compound & space group & system & functional & remark & result \\
\hline
trigonal BaCa3Pd8 & P3m1, No. 156 & neutral Pd vacancy (site 1 of 4), relative to the pure elements, supercell of 36 atoms & HSE06 & doubtful: it includes the strain energy of another functional's geometry & formation enthalpy 1.52 eV \\
tetragonal Fe2NbTi3 (110) surface & P4/mmm, No. 123 & 10.4 Å thin film & MACE-MPA-0 (machine-learned potential) & - & surface energy γ 2.06 J m⁻² \\